Task: estimate the harmonic transition-state theory on optB88-vdW//rev-vdW-DF2 result for the reaction PH2* → PH* + H* on Co/Si-terminated CoSi(100) (remark: the same calculation in rev-vdW-DF2 missed its lab check on barriers).
Answer: log10 of the forward rate coefficient in s⁻¹ at 200 °C 10.3, log10 of the forward rate coefficient in s⁻¹ at 300 °C 10.8, log10 of the forward rate coefficient in s⁻¹ at 400 °C 11.2 and log₁₀(k_−1/s⁻¹), reverse step, per site with θ = 1 for each reacting adsorbate, T = 300 °C 9.9

Q: What does r2SCAN with HSE06 band edges give for Ca_Si in c-silicon (at the chemical-potential limit giving the lowest formation energy, Δμ(Ca) = -1.27 eV, Δμ(Si) = 0 eV (elemental references)) (remark: not converged with the cell's size; not checked against measurements)?
A: The formation energy (charge +2, Fermi level at VBM) is 3.81 eV, the formation energy (charge +1, Fermi level at VBM) is 3.83 eV, the formation energy (charge 0, Fermi level at VBM) is 4.36 eV, the formation energy (charge -1, Fermi level at VBM) is 5.03 eV, the formation energy (charge -2, Fermi level at VBM) is 6.09 eV and the midgap formation energy is 4.36 eV.